ZrMn₆AlIn₃Sn₂ (space group No. 187), spin-unpolarized by optB88-vdW (remark: doubtful: it includes the strain energy of another functional's geometry) -> energy relative to the ferromagnetic start 283.6 meV per Mn atom
Mg2MnIBr5 (space group Cm), no spin by r2SCAN meta-GGA (remark: doubtful: it includes the strain energy of another functional's geometry) -> energy relative to the ferromagnetic start 3462 meV per Mn atom
Y₃MnAl₃SiGe (space group No. 174), spin-unpolarized by DFT-LDA (remark: doubtful: it includes the strain energy of another functional's geometry) -> energy relative to the ferromagnetic start 88.66 meV per Mn atom
thortveitite-type Mn₂As₂O₇, spin-unpolarized by rSCAN (remark: doubtful: it includes the strain energy of another functional's geometry) -> energy relative to the ferromagnetic start 2556 meV per Mn atom